formula  space group  case  functional  workfunction [eV]
D022 VPd3  I4/mmm  (112) surface, ending in VPd3 over VPd3  r²SCAN  4.73